According to r2SCAN, Sr3Al2N4 in Pnna, no. 52 has an electron occupation of the 3p subshell per aluminum atom of 0.9, a DOS-weighted average of E − E_VBM over occupied Al 3p states of -2.61 eV, an electron occupation of the 2p subshell per nitrogen atom of 4.7 and a DOS-weighted average of E − E_VBM over occupied N 2p states of -1.65 eV. At the r2SCAN level, AlAsO4 in Cmcm, no. 63 shows an electron occupation of the 2p subshell per oxygen atom of 5.0 and a DOS-weighted average of E − E_VBM over occupied O 2p states of -3.06 eV. At the r2SCAN level, Yb2Sn in P63/mmc shows an electron occupation of the 5d subshell per ytterbium atom of 1.6, an E_F-referenced center of mass of the occupied Yb 5d partial DOS of -2.62 eV, an electron occupation of the 4f subshell per ytterbium atom of 13.8, an E_F-referenced center of mass of the occupied Yb 4f partial DOS of -0.25 eV, an electron occupation of the 5s subshell per tin atom of 1.1 and an E_F-referenced center of mass of the occupied Sn 5s partial DOS of -7.45 eV. According to r2SCAN, Sn2TaNbS4 in P-6m2, no. 187 has an electron occupation of the 5s subshell per tin atom of 1.7, an E_F-referenced center of mass of the occupied Sn 5s partial DOS of -6.58 eV, an electron occupation of the 5p subshell per tin atom of 2.1, an electron occupation of the 5d subshell per tantalum atom of 4.0, an electron occupation of the 4d subshell per niobium atom of 4.2 and an E_F-referenced center of mass of the occupied Nb 4d partial DOS of -3.14 eV. At the r2SCAN level, hexagonal Laves phase ScRu2 shows an electron occupation of the 3d subshell per scandium atom of 1.7, an E_F-referenced center of mass of the occupied Sc 3d partial DOS of -2.12 eV, an electron occupation of the 4d subshell per ruthenium atom of 7.3 and an E_F-referenced center of mass of the occupied Ru 4d partial DOS of -2.82 eV. At the r2SCAN level, schuetteite (Hg3O2(SO4)) in P31, no. 144 shows an electron occupation of the 5d subshell per mercury atom of 9.8, a DOS-weighted average of E − E_VBM over occupied Hg 5d states of -5.00 eV, an electron occupation of the 3p subshell per sulfur atom of 1.2, a DOS-weighted average of E − E_VBM over occupied S 3p states of -6.29 eV, an electron occupation of the 2p subshell per oxygen atom of 5.0 and a DOS-weighted average of E − E_VBM over occupied O 2p states of -3.07 eV. According to r2SCAN, Mg5Bi in Cmmm, no. 65 has an electron occupation of the 6s subshell per bismuth atom of 1.9, an E_F-referenced center of mass of the occupied Bi 6s partial DOS of -11.50 eV, an electron occupation of the 6p subshell per bismuth atom of 4.6 and an E_F-referenced center of mass of the occupied Bi 6p partial DOS of -3.29 eV. At the r2SCAN level, GdYCu2O2Te2 in P4mm, no. 99 shows an electron occupation of the 5p subshell per tellurium atom of 4.8 and a DOS-weighted average of E − E_VBM over occupied Te 5p states of -3.42 eV. At the r2SCAN level, KAuSn3 in I4mm, no. 107 shows an electron occupation of the 3p subshell per potassium atom of 6.0, an E_F-referenced center of mass of the occupied K 3p partial DOS of -14.95 eV, an electron occupation of the 5d subshell per gold atom of 9.6, an E_F-referenced center of mass of the occupied Au 5d partial DOS of -4.96 eV, an electron occupation of the 5s subshell per tin atom of 1.6 and an E_F-referenced center of mass of the occupied Sn 5s partial DOS of -7.07 eV. According to r2SCAN, VCrRh6 in P-6m2, no. 187 has an electron occupation of the 3d subshell per vanadium atom of 3.8, an E_F-referenced center of mass of the occupied V 3d partial DOS of -2.31 eV, an electron occupation of the 3d subshell per chromium atom of 4.9, an E_F-referenced center of mass of the occupied Cr 3d partial DOS of -2.36 eV, an electron occupation of the 4d subshell per rhodium atom of 8.2 and an E_F-referenced center of mass of the occupied Rh 4d partial DOS of -3.24 eV. According to r2SCAN+rVV10, ReIn2H5 in I4mm, no. 107 has an electron occupation of the 5d subshell per rhenium atom of 6.3, a DOS-weighted average of E − E_VBM over occupied Re 5d states of -2.72 eV, an electron occupation of the 5s subshell per indium atom of 1.3, a DOS-weighted average of E − E_VBM over occupied In 5s states of -4.17 eV, an electron occupation of the 5p subshell per indium atom of 1.5 and a DOS-weighted average of E − E_VBM over occupied In 5p states of -2.69 eV. At the r2SCAN level, TiNb3Mo in Cm shows an electron occupation of the 3d subshell per titanium atom of 2.8, an E_F-referenced center of mass of the occupied Ti 3d partial DOS of -1.42 eV, an electron occupation of the 4d subshell per niobium atom of 4.3, an E_F-referenced center of mass of the occupied Nb 4d partial DOS of -1.76 eV, an electron occupation of the 4d subshell per molybdenum atom of 5.3 and an E_F-referenced center of mass of the occupied Mo 4d partial DOS of -1.95 eV. At the r2SCAN level, HfZrGa2 in I41md, no. 109 shows an electron occupation of the 4p subshell per gallium atom of 2.4 and an E_F-referenced center of mass of the occupied Ga 4p partial DOS of -2.57 eV. According to r2SCAN+rVV10, defect chalcopyrite CdGa2Se4 has an electron occupation of the 4d subshell per cadmium atom of 10, a DOS-weighted average of E − E_VBM over occupied Cd 4d states of -7.84 eV, an electron occupation of the 4s subshell per gallium atom of 1.0, a DOS-weighted average of E − E_VBM over occupied Ga 4s states of -6.94 eV, an electron occupation of the 4p subshell per gallium atom of 1.8 and an electron occupation of the 4p subshell per selenium atom of 4.6. According to r2SCAN+rVV10, SrLaAgSe3 in Pnma, no. 62 has an electron occupation of the 4d subshell per silver atom of 9.8, a DOS-weighted average of E − E_VBM over occupied Ag 4d states of -3.76 eV, an electron occupation of the 5d subshell per lanthanum atom of 1.9, an electron occupation of the 4f subshell per lanthanum atom of 0.2, a DOS-weighted average of E − E_VBM over occupied La 4f states of -1.09 eV and an electron occupation of the 4p subshell per selenium atom of 4.9. According to r2SCAN, La2Y2Au3 in I213, no. 199 has an electron occupation of the 5d subshell per gold atom of 9.5 and an E_F-referenced center of mass of the occupied Au 5d partial DOS of -5.14 eV. At the r2SCAN level, Ba2CuTaO6 in Fm-3m, no. 225 shows an electron occupation of the 2p subshell per oxygen atom of 5.1 and a DOS-weighted average of E − E_VBM over occupied O 2p states of -1.93 eV. According to r2SCAN+U, Na2BaCuV2O8 in C2/c, no. 15 has an electron occupation of the 2p subshell per oxygen atom of 5.0 and a DOS-weighted average of E − E_VBM over occupied O 2p states of -2.01 eV. At the r2SCAN level, AgAu15In4 in P4/mmm, no. 123 shows an electron occupation of the 4d subshell per silver atom of 9.9, an E_F-referenced center of mass of the occupied Ag 4d partial DOS of -4.55 eV, an electron occupation of the 5d subshell per gold atom of 9.7, an E_F-referenced center of mass of the occupied Au 5d partial DOS of -4.65 eV, an electron occupation of the 5s subshell per indium atom of 1.3 and an E_F-referenced center of mass of the occupied In 5s partial DOS of -6.24 eV. According to r2SCAN+rVV10, In2HfI2Br4 in C2/m, no. 12 has an electron occupation of the 4p subshell per bromine atom of 5.3 and a DOS-weighted average of E − E_VBM over occupied Br 4p states of -2.45 eV. According to r2SCAN, Bi2MgRuO6 in P21/c has an electron occupation of the 6s subshell per bismuth atom of 1.8, a DOS-weighted average of E − E_VBM over occupied Bi 6s states of -9.34 eV, an electron occupation of the 6p subshell per bismuth atom of 1.3, a DOS-weighted average of E − E_VBM over occupied Bi 6p states of -4.79 eV, an electron occupation of the 4d subshell per ruthenium atom of 5.9 and a DOS-weighted average of E − E_VBM over occupied Ru 4d states of -3.41 eV. At the r2SCAN level, Sc5Pd4Al in P4/mmm, no. 123 shows an electron occupation of the 3d subshell per scandium atom of 1.8, an E_F-referenced center of mass of the occupied Sc 3d partial DOS of -2.29 eV, an electron occupation of the 4d subshell per palladium atom of 9.3, an E_F-referenced center of mass of the occupied Pd 4d partial DOS of -3.68 eV, an electron occupation of the 3p subshell per aluminum atom of 2.5 and an E_F-referenced center of mass of the occupied Al 3p partial DOS of -2.43 eV. At the r2SCAN level, Y2Cu4GaSi3 in P-4m2, no. 115 shows an electron occupation of the 4d subshell per yttrium atom of 2.3, an E_F-referenced center of mass of the occupied Y 4d partial DOS of -2.78 eV, an electron occupation of the 3d subshell per copper atom of 9.7, an E_F-referenced center of mass of the occupied Cu 3d partial DOS of -3.91 eV, an electron occupation of the 4s subshell per gallium atom of 1.2 and an E_F-referenced center of mass of the occupied Ga 4s partial DOS of -7.11 eV. At the r2SCAN level, La2AuSn3 in Fmmm, no. 69 shows an electron occupation of the 5s subshell per tin atom of 1.3, an E_F-referenced center of mass of the occupied Sn 5s partial DOS of -8.01 eV, an electron occupation of the 5p subshell per tin atom of 2.8 and an E_F-referenced center of mass of the occupied Sn 5p partial DOS of -2.91 eV.